First-principles data

compound; space group; case; method; calculated smallest direct gap [eV]; expt.
calcium squarate; I41/amd, tetragonal; (110) face, 4.9 Å thin film; HSE06; 5.256; -
CuBiS2; Fdd2; (100) surface, 9.5 Å film; HSE06; 1.564; bulk CuBiS2 (Pnma): band gap = 1.65 eV